spinel Sn3N4 [Fd-3m], on the r2SCAN structure by HSE06 with spin-orbit coupling → theoretical bandgap energy 1.64 eV; vs measured: band gap = 1.55 eV (γ, spinel)
half-Heusler HfPdSn [F-43m] by HSE06, corrected for spin-orbit coupling → theoretical minimum direct band gap 1.56 eV